Hf2IrGa3 [R-3m]; HSE; density of states within about 0.2 eV of the Fermi level 0.361 states/eV per atom
Ta3Mo5 [R32]; TM; density of states within about 0.2 eV of the Fermi level 0.806 states/eV per atom
Mn4FeIr3 [I4/mmm]; HSE; density of states within about 0.2 eV of the Fermi level 0.573 states/eV per atom; spin polarisation near the Fermi level 0.30 %; largest spin moment on one atom 4.188 μB
L21 Co2MnGa; rMGGAC; density of states within about 0.2 eV of the Fermi level 0.748 states/eV per atom; mean Fermi velocity 2.316 10⁵ m/s; spin polarisation near the Fermi level -0.70 %; largest spin moment on one atom 3.144 μB [measured: ordered moment = 3 μB (L21, for Mn)]
ScAg5As [P4/mmm], -1% biaxial strain in the (001) plane; DFT-LDA; density of states within about 0.2 eV of the Fermi level 0.575 states/eV per atom; energy relative to the unstrained cell 0.730 meV/atom; mean in-plane stress, positive in tension -0.527 GPa
KMn4As3 [P4/mmm]; GGA-PBEsol; density of states within about 0.2 eV of the Fermi level 0.577 states/eV per atom; spin polarisation near the Fermi level -17.27 %; largest spin moment on one atom 2.165 μB
YLuAu6 [Pmm2], +1.5% uniaxial strain along [001], other dimensions held; GGA-PBEsol; density of states within about 0.2 eV of the Fermi level 0.328 states/eV per atom; energy relative to the unstrained cell 2.639 meV/atom; uniaxial stress, positive in tension 2.960 GPa
Ge3Se2S [Amm2]; r²SCAN; density of states within about 0.2 eV of the Fermi level 0.067 states/eV per atom
Co3Fe5 [Pmm2]; r²SCAN; density of states within about 0.2 eV of the Fermi level 0.673 states/eV per atom; spin polarisation near the Fermi level -61.95 %; largest spin moment on one atom 2.911 μB
SrMg2Hg6 [Immm], +3.6% biaxial strain in the (001) plane, other dimensions held; optB88-vdW; density of states within about 0.2 eV of the Fermi level 0.338 states/eV per atom
cubic perovskite BaMoO3 [Pm-3m]; r²SCAN; density of states within about 0.2 eV of the Fermi level 0.381 states/eV per atom; shear modulus (Hill average) 93.74 GPa; Young's modulus (Hill average) 242.3 GPa; elastic constant C11 320.2 GPa; elastic constant C12 131.6 GPa; elastic constant C44 93.38 GPa [measured: shear modulus = 94 GPa (cubic perovskite)]
CdPt5Pd2 [I4/mmm]; r²SCAN; density of states within about 0.2 eV of the Fermi level 1.112 states/eV per atom
HfNbF6 [Fm-3m]; LAK; density of states within about 0.2 eV of the Fermi level 1.400 states/eV per atom
TiFeSn [P63/mmc]; r²SCAN; density of states within about 0.2 eV of the Fermi level 0.805 states/eV per atom
Sn2Si2CGe3 [Cmm2]; HSE; density of states within about 0.2 eV of the Fermi level 0.056 states/eV per atom
delta-WN [P-6m2]; DFT-LDA; density of states within about 0.2 eV of the Fermi level 0.484 states/eV per atom; mean Fermi velocity 7.383 10⁵ m/s
BaSrMg2In6 [C222], -4.5% biaxial strain in the (001) plane, other dimensions held; r2SCAN+SOC; density of states within about 0.2 eV of the Fermi level 0.276 states/eV per atom
Mn2Ir [C2/m], at 3 GPa; BEEF-vdW; density of states within about 0.2 eV of the Fermi level 1.019 states/eV per atom
Hf5Te4 [I4/m]; MS0; density of states within about 0.2 eV of the Fermi level 0.535 states/eV per atom
La2Au6Tl [P-3m1], on the lattice of La2Au6Al; vdW-DF3-opt2; density of states within about 0.2 eV of the Fermi level 0.437 states/eV per atom
Bi3S4 [R-3m]; vdW-DF-cx; density of states within about 0.2 eV of the Fermi level 0.336 states/eV per atom
SrNbF6 [Fm-3m], -3.6% uniaxial strain along [110], other dimensions held; r²SCAN; density of states within about 0.2 eV of the Fermi level 1.767 states/eV per atom; energy relative to the unstrained cell 8.326 meV/atom; uniaxial stress, positive in tension -3.174 GPa
Pt4NiCu5 [P4/mmm]; OFR2; density of states within about 0.2 eV of the Fermi level 0.983 states/eV per atom; spin polarisation near the Fermi level -21.83 %; largest spin moment on one atom 0.329 μB
Y3Ru2In [P4/mmm], +1% uniaxial strain along [100]; r²SCAN; density of states within about 0.2 eV of the Fermi level 0.506 states/eV per atom; energy relative to the unstrained cell 0.795 meV/atom; uniaxial stress, positive in tension 1.166 GPa
TiTa5Ge3 [R3], -0.8% biaxial strain in the (0001) plane; HISS; density of states within about 0.2 eV of the Fermi level 0.298 states/eV per atom; energy relative to the unstrained cell 1.138 meV/atom; mean in-plane stress, positive in tension -1.375 GPa
YbPt [Pm-3m]; GGA-PBEsol; density of states within about 0.2 eV of the Fermi level 0.220 states/eV per atom; mean Fermi velocity 2.936 10⁵ m/s
TiTa2NiSi4 [Pmm2], at 1.5 GPa; r²SCAN (remark: doubtful: it relaxed to a cell whose proportions differ from the given one's by over 8%); density of states within about 0.2 eV of the Fermi level 0.430 states/eV per atom
Mg4Pt2Ag [R-3m], -0.8% biaxial strain in the (0001) plane; rev-vdW-DF2; density of states within about 0.2 eV of the Fermi level 0.356 states/eV per atom
ZnCu3S4 [P-43m]; r²SCAN; density of states within about 0.2 eV of the Fermi level 0.666 states/eV per atom
CoPtO3 [Cmmm]; TPSS; density of states within about 0.2 eV of the Fermi level 0.344 states/eV per atom; spin polarisation near the Fermi level -67.99 %; largest spin moment on one atom 2.541 μB
WRuCu [I4mm]; HSE; density of states within about 0.2 eV of the Fermi level 0.535 states/eV per atom; mean Fermi velocity 3.627 10⁵ m/s
Zr4Mo2C3 [P3m1]; HSE; density of states within about 0.2 eV of the Fermi level 0.580 states/eV per atom